| crystal | space group | system | functional | remark | result |
|---|---|---|---|---|---|
| Ba2OSe | Pmn2_1, no. 31 | N_Se | r²SCAN+rVV10 with HSE06 band edges | - | no. of unpaired e⁻ (charge +1) 2; no. of unpaired e⁻ (charge 0) 1; no. of unpaired e⁻ (charge -1) 0.00 |
| Ag2CuVTe4(111) | P-42m, no. 111 | terminated by Ag2Cu over 3 Te, from the bulk band edges | r²SCAN+rVV10 | - | E_vac − E_VBM 5.56 eV |
| SiO2 | P3221 | Ag migration by the interstitial mechanism, α-quartz, charge +1 | DFT-HSE06 | - | migration barrier along [0 0 1] 0.06 eV |
| ordered Sn0.875Ge0.125O2 | Immm, no. 71 | Sn_Ge, at the chemical potential limit most favorable to the defect | r²SCAN with HSE06 band edges | Its formation energy is below zero at every Fermi level, so either the crystal takes up this defect in bulk, or a competing phase that would limit it isn't listed | formation energy (EF = Eg/2) -0.34 eV |
| tetragonal ZrO2 | - | nitrogen hopping between interstitial positions, +3 charge state | DFT-HSE06 | The lowest form's or the saddle's largest moves, in the smaller cell and then in HSE06, add up to over 0.8 Å, so HSE06's value is less sure | migration barrier for 3D diffusion 1.01 eV |
| La2Zr2O7 | Fd-3m | Co on Zr's site, in the growth that favours it most | r²SCAN with HSE06 band edges | further charges may be stable | ΔEf(q = -3) with the Fermi energy at the VBM 11.50 eV |
| TaMnIrPt(001) | Pmmm, no. 47 | terminated by TaIr over MnPt and, on the other side, terminated by MnPt over TaIr | DFT-r2SCAN | - | avg. surface energy γs 2.48 J m⁻²; mean direction-averaged surface stress (tensile positive) 5.1 N/m |
| Na2Ga2GeO6 | C2/m, no. 12 | N_O, 4i position, fractional coordinates 0.25, 0, 0.31 | r²SCAN with HSE06 band edges | - | photoluminescence linewidth at 300 K for recombination of a conduction-band electron with the defect in charge state 0 0.69 eV |